DFT results

Ga2S2Te (I41md) by r²SCAN0 → calculated maximum bandgap in the neighbourhood of the Fermi energy 4.032 eV, calculated E_LUMO − E_HOMO 4.032 eV
silicon disulfide (P2_1/c), Si-site Zn, 1 of 12 replaced by HSE06+D3(BJ) → calculated maximum bandgap in the neighbourhood of the Fermi energy 3.075 eV, calculated E_LUMO − E_HOMO 0.493 eV, total spin moment m_s of the cell 2 μ_B, largest single-site spin moment (m_max) 0.325 μ_B